Calculated properties

Q: What does DFT-PBEsol give for neutral V_Zn (2-fold site) in Zn3In2Ge3N8 (#35) (32-site supercell, all Δμ = 0 relative to the elemental phases) (remark: doubtful: the cell, or its vacuum, may be too small for this result)?
A: The E_f is 2.59 eV.

Q: What does MACE-MPA-0 (machine-learned potential) give for neutral V_Pt in Mg3Y3Pt2Cu (#157) (27-site supercell, all Δμ = 0 relative to the elemental phases)?
A: The E_f is 3.06 eV.